First-principles data

Crystal  System  Theory  Remark  Energy of the final state relative to the neutral passivated site alone and a hole at the valence edge of Si [eV]
a Si dangling bond (backed by two Si and one O) near the interface of HfSiO4 on Si(001)  0.6 Å into the Si from interface 2, the lower (001) face of Si against HfSiO4, total charge +1, reaction: Si-H → bare Si + H in a nearby bond  HSE06  one path at one site in one model; the products have a lower arrangement; this method missed its lab check  1.81